Simulation summary

amorphous InGaZnO4 (cooled at 3 K/ps), O atom (bonded to 1 In, 1 Ga and 1 Zn; 2.58 Å from the defect) at interstitial H (charge -1; as H on metal; nearest metals Ga at 1.8 Å, In at 1.9 Å, Ga at 2.6 Å, In at 2.8 Å and Zn at 3.5 Å) | HSE06 on r²SCAN geometries (remark: such values missed their lab check; a learned potential made the glass; usually not the lowest form at this charge; includes a lasting rearrangement of the glass) | ¹⁷O NMR quadrupolar coupling parameter C_Q 4.84 MHz
gas-phase dissociation Y(EtCp) → Y + EtCp | CCSD(T)//ωB97X-D3(BJ) (remark: not checked against measurements; a ground state's spin is unsure; an atom's spin-orbit lowering may be too small) | bond dissociation energy at 0 K 4.24 eV
single Zn adatom on Mo(110)-(2×1)-O with 0.5 ML of O in threefold hollow sites, unreacted with the surface | RPBE (remark: the same calculation in r2SCAN+rVV10 missed its lab check) | binding energy relative to the free atom (positive = bound) 0.35 eV
heavily S-doped InN (P6₃mc) at a doping level of 8.9×10²⁰ cm⁻³ (2.78% of N replaced), periodic array of neutral dopants, at the undoped r2SCAN lattice, no spin-orbit coupling | HSE06 on r²SCAN geometries (remark: not checked against measurements) | free-electron-to-donor ratio n/N$_{D}$ 1 | computed energy gap of the pure host crystal 0.660 eV